{"compound": "Sr2AgGa2", "space_group": "C2/m", "method": "r2SCAN", "interband ε2 (3 eV)": 5.7, "interband ε2 (5 eV)": 4.8}
{"compound": "hexagonal Ba₃As₂P", "space_group": "P-62m, no. 189", "method": "r2SCAN+rVV10", "bulk over shear modulus": 2.07, "longitudinal sound speed [km/s]": 3.69, "transverse sound speed [km/s]": 2.00, "mean sound speed [km/s]": 2.23, "Debye temperature [K]": 204, "minimum lattice thermal conductivity [W/(m K)]": 0.40}
{"compound": "hexagonal Zr₆PdTe₂", "space_group": "P-62m, no. 189", "method": "r2SCAN", "resistivity times mean free path along worst axis [×10⁻¹⁶ Ω m²]": 113}
{"compound": "tetragonal BaAgAu₂Si", "space_group": "P4/mmm, no. 123", "method": "r2SCAN", "field gradient Vzz (Ba) [×10²¹ V/m²]": -1.91, "field gradient's asymmetry (Ba)": 0.00, "quadrupole coupling size (Ba) [MHz]": 10.9, "highest NQR line (Ba) [MHz]": 5.46, "field gradient Vzz (Ag) [×10²¹ V/m²]": -17.4, "field gradient's asymmetry (Ag)": 0.00}